First-principles data

When Cu2HgO4 (I41/amd) is calculated with DFT-PBEsol (remark: doubtful), the relative permittivity εr (electronic contribution, averaged over directions) is 10.36, the average lattice thermal conductivity at 300 K is 5.785 W/mK, the lattice thermal conductivity perpendicular to the c axis at 300 K is 8.538 W/mK, the lattice contribution to the c-axis thermal conductivity at 300 K is 0.279 W/mK, the average κL at 300 K (isotopically pure) is 5.898 W/mK and the directionally averaged long-wavelength refractive index is 3.219.
We ran DFT-PBEsol on HgCdZn6Se8 (P-42m, #111) (remark: doubtful) and found that its relative permittivity εr (electronic contribution, averaged over directions) is 8.247, its average lattice thermal conductivity at 300 K is 3.718 W/mK, its lattice thermal conductivity perpendicular to the c axis at 300 K is 3.862 W/mK, its lattice contribution to the c-axis thermal conductivity at 300 K is 3.430 W/mK, its average κL at 300 K (isotopically pure) is 3.781 W/mK and its directionally averaged long-wavelength refractive index is 2.872.
When bismuth indate (Pnma, #62) is calculated with DFT-PBEsol, the relative permittivity εr (electronic contribution, averaged over directions) is 6.479 and the directionally averaged long-wavelength refractive index is 2.545.
When NaScAg2Cl6 (R3) (-0.75% biaxial strain in the (0001) plane) is calculated with r2SCAN+D3(BJ)-ATM, the relative permittivity εr (electronic contribution, averaged over directions) is 3.437, the directionally averaged long-wavelength refractive index is 1.854 and the birefringence Δn (ne − no) is -0.033.
We ran AK13 on LiAcSbH (P3m1, #156) and found that its relative permittivity εr (electronic contribution, averaged over directions) is 9.474 and its directionally averaged long-wavelength refractive index is 3.078.
When MgCdZn2Te3Se (Cm, #8) is calculated with DFT-PBEsol (remark: doubtful), the relative permittivity εr (electronic contribution, averaged over directions) is 7.774 and the directionally averaged long-wavelength refractive index is 2.788.
We ran DFT-PBEsol on BaAg2S2 (I4/mmm, #139) (remark: doubtful) and found that its relative permittivity εr (electronic contribution, averaged over directions) is 8.704 and its directionally averaged long-wavelength refractive index is 2.950.
We ran r2SCAN+D3(BJ)-ATM on Ca2SeF2 (P-3m1) and found that its relative permittivity εr (electronic contribution, averaged over directions) is 3.407, its directionally averaged long-wavelength refractive index is 1.846 and its birefringence Δn (ne − no) is -0.104.
When Na3AlAs2 (Ibam, #72) is calculated with DFT-r2SCAN, the relative permittivity εr (electronic contribution, averaged over directions) is 6.419 and the directionally averaged long-wavelength refractive index is 2.534.
When NaLi2InP2 (P-3m1, #164) is calculated with DFT-PBEsol (remark: doubtful), the relative permittivity εr (electronic contribution, averaged over directions) is 13.30 and the directionally averaged long-wavelength refractive index is 3.647.
When Y4AlGaN6 (C2/m, #12) is calculated with DFT-PBEsol, the relative permittivity εr (electronic contribution, averaged over directions) is 9.468 and the directionally averaged long-wavelength refractive index is 3.077.
We ran DFT-PBEsol on NbCoSi (F-43m, #216) (uniaxial [111] strain of +4.5%, laterally clamped) (remark: doubtful) and found that its relative permittivity εr (electronic contribution, averaged over directions) is 23.15 and its directionally averaged long-wavelength refractive index is 4.811.
We ran DFT-PBEsol on K3ScBr6 (C2/m, #12) and found that its relative permittivity εr (electronic contribution, averaged over directions) is 3.049 and its directionally averaged long-wavelength refractive index is 1.746.
We ran DFT-PBEsol on Rb3TeF (Pm-3m, #221) and found that its relative permittivity εr (electronic contribution, averaged over directions) is 3.827, its directionally averaged long-wavelength refractive index is 1.956 and its birefringence Δn (ne − no) is 0.000.
We ran r2SCAN+D3(BJ) on RbCd2BO3BrCl (R3) and found that its relative permittivity εr (electronic contribution, averaged over directions) is 2.492, its directionally averaged long-wavelength refractive index is 1.579 and its birefringence Δn (ne − no) is 0.016.
We ran DFT-PBEsol on Co4P4SeS3 (R3, #146) and found that its relative permittivity εr (electronic contribution, averaged over directions) is 21.45 and its directionally averaged long-wavelength refractive index is 4.631.
We ran DFT-PBEsol on HfTi3Si2C6 (P3m1, #156) (remark: doubtful) and found that its relative permittivity εr (electronic contribution, averaged over directions) is 17.05 and its directionally averaged long-wavelength refractive index is 4.130.
When YLu3O8 (Cm) is calculated with DFT-r2SCAN, the relative permittivity εr (electronic contribution, averaged over directions) is 3.947 and the directionally averaged long-wavelength refractive index is 1.987.
We ran AK13 on BaCaTi2O6 (R3, #146) and found that its relative permittivity εr (electronic contribution, averaged over directions) is 4.410, its directionally averaged long-wavelength refractive index is 2.100 and its birefringence Δn (ne − no) is -0.236.
When BiSbV2O8 (P2, #3) is calculated with DFT-PBEsol, the relative permittivity εr (electronic contribution, averaged over directions) is 4.821 and the directionally averaged long-wavelength refractive index is 2.196.
When Ga4Te3Se3 (P1, #1) is calculated with DFT-PBEsol (remark: doubtful), the relative permittivity εr (electronic contribution, averaged over directions) is 9.852 and the directionally averaged long-wavelength refractive index is 3.139.
When OsPSb (Pmn2_1, #31) is calculated with DFT-PBEsol (remark: doubtful), the relative permittivity εr (electronic contribution, averaged over directions) is 20.89, the average lattice thermal conductivity at 300 K is 30.21 W/mK, the average κL at 300 K (isotopically pure) is 31.32 W/mK and the directionally averaged long-wavelength refractive index is 4.570.
We ran DFT-r2SCAN on Mg2Sn2Se3Te (Cm, #8) (ε_biax = -3% in the (100) plane) (remark: doubtful) and found that its relative permittivity εr (electronic contribution, averaged over directions) is 15.19 and its directionally averaged long-wavelength refractive index is 3.897.
We ran DFT-r2SCAN on CsKAuP (P2_1/m, #11) (at p = 4 GPa) (remark: doubtful) and found that its relative permittivity εr (electronic contribution, averaged over directions) is 7.029 and its directionally averaged long-wavelength refractive index is 2.651.